Computed values

Formula  Space group  Method  Result
Cr2CoRh  Pmmm  r²SCAN  mean Bader charge (Cr) 0.67 e; mean Bader charge (Co) -0.39 e; mean Bader charge (Rh) -0.94 e
orthorhombic NiCrO₄  Cmcm  r²SCAN+U  shear modulus 53.8 GPa; Young's modulus 133 GPa; Poisson ratio 0.24; density 4.19 g/cm³; hydrostatic bulk modulus 78.9 GPa; universal anisotropy index 0.38
monoclinic Sc₄Nb₂Sn₃N₃  C2/c  r²SCAN  formation energy -1.19 eV/atom
tetragonal FeRh₄Zn₂In  P4/mmm  r²SCAN  states at the Fermi level per eV per atom of its element (Fe 3d) 0.26; states at the Fermi level per eV per atom of its element (Rh 4d) 0.48; states at the Fermi level per eV per atom of its element (Zn 3d) 0.011; states at the Fermi level per eV per atom of its element (In 5s) 0.031; states at the Fermi level per eV per atom of its element (In 5p) 0.14
tetragonal LaFe₂SiP  I4mm  r²SCAN  mean Bader charge (La) 1.50 e; mean Bader charge (Fe) 0.13 e; mean Bader charge (Si) -0.59 e; mean Bader charge (P) -1.18 e
monoclinic HfTi₂Te₄  C2/m  r²SCAN+rVV10  electrons per atom (filled shells, Hf 5d) 3.1; electrons per atom (filled shells, Ti 3d) 2.9; band centre from the Fermi level (filled shells, Ti 3d) -2.02 eV; electrons per atom (filled shells, Te 5s) 1.7; band centre from the Fermi level (filled shells, Te 5s) -12.15 eV; electrons per atom (filled shells, Te 5p) 4.5
Gd3BiRu4O14  R-3m  r²SCAN  net magnetic moment 0.00 μB/atom
trigonal CoAu₃Al₆  P3m1  r²SCAN  electrons per atom (filled shells, Co 3d) 8.1; band centre from the Fermi level (filled shells, Co 3d) -1.98 eV; electrons per atom (filled shells, Au 5d) 9.5; band centre from the Fermi level (filled shells, Au 5d) -6.59 eV; electrons per atom (filled shells, Al 3p) 2.3; band centre from the Fermi level (filled shells, Al 3p) -4.50 eV